DFT results

Ta2NbPO2 (Pm) was studied in PBEsol, where its ⟨dNN⟩ (O site, 5-fold coordination) equals 2.154 Å.